Simulation summary

revTPSS run on GeBi2Te4 (R-3m), gold incorporated on the germanium sublattice, 1/4 substitution (remark: doubtful: it includes the strain energy of another functional's geometry) finished: substitution energy = 0.96 eV
PBEsol+D3(BJ) run on (001)-oriented KLiCu2Br4 surface (I222), 8.3 Å thick film finished: computed smallest direct gap = 2.386 eV
HSEsol run on Ti4Nb2CN5 (C2/m), (100) surface, 13.6 Å film finished: computed band gap = 0.00 eV
HSE06+D3 run on copper germanate (C2/m), sheet, number of layers: 1 (remark: not the ground state) finished: magnetic moment = 0.20 μB per atom